Simulation summary

tetragonal ordered BaAl1.5Ga0.5Te4 in P-42m
functional: PBEsol
compression modulus: 25 GPa

orthorhombic ordered In0.75Al0.25As0.5P0.5 in Fmm2
functional: PET-OMAD-S (machine-learned potential)
compression modulus: 62 GPa